In4NP2Sb in Pmm2 by v2-sregTM -> density of states within about 0.2 eV of the Fermi energy 0.120 states/eV per atom
Al7P4Sb3 in R3, rhombohedral, under biaxial strain of -1% in the (11-20) plane by HSE06 -> calculated band gap 1.8 eV
Lu2RhCuGe4 in Amm2, orthorhombic, uniaxially strained by -1% along [010] by MACE-MPA-0 (machine-learned potential) -> E_strain 0.119 meV per atom, applied uniaxial stress (σ > 0 for tension) -0.221 GPa
Sr5Bi2OS in P4/mmm by r2SCAN -> CBM effective mass 0.26 m0
Ru4Ni5 in I4/mmm by LDA (remark: doubtful: it includes the strain energy of another functional's geometry) -> E_f 0.1 eV atom⁻¹
Nb5CrMn4 in P4/mmm, tetragonal, under biaxial strain of -1.5% in the (001) plane by PBEsol -> total magnetic moment per atom 0.0 μB/atom
Pb3SnHgSe5 in R3m, rhombohedral by HSE06 -> mean atomic volume 28 Å³/atom
Hf2Ti2MoIr3 in I-4m2, tetragonal, under biaxial strain of -0.5% in the (001) plane by r2SCAN -> out-of-plane strain normal to (001) 0.388 %
Sr2FeZnO6 in Fm-3m, cubic by r2SCAN -> unit-cell parameter a 7.752 Å, crystal density 5.595 g/cc, mean nearest-neighbour distance 2.045 Å, shortest center-to-vertex distance in the Zn coordination polyhedron 2.028 Å, longest Zn–neighbour distance in the first coordination sphere 2.028 Å
Ti2Co3Ag2 in R3m by vdW-DF-cx -> calculated band gap 0.0 eV
Mo2Re2S3Te5 in P3m1, trigonal by PET-OMat-S (machine-learned potential) (remark: doubtful: it includes the strain energy of another functional's geometry) -> E_f -0.2 eV atom⁻¹
Ba2SeH2 in I4/mmm by PBEsol -> c13 22.53 GPa, c33 61.58 GPa, c44 14.72 GPa, Poisson's ratio from the Hill-averaged bulk and shear moduli 0.290, polycrystalline longitudinal sound velocity 3.502 km/s, polycrystalline shear wave velocity 1.904 km/s